First-principles data

compound & space group & functional & mean Bader basin volume (C) [Å³] & mean Bader basin volume (H) [Å³] & mean Bader basin volume (O) [Å³] & mean Bader basin volume (N) [Å³] \\
\hline
C7H7N3O2 & No. 7 & r²SCAN+rVV10 & 9.8 & 5.0 & 16.0 & 12.1 \\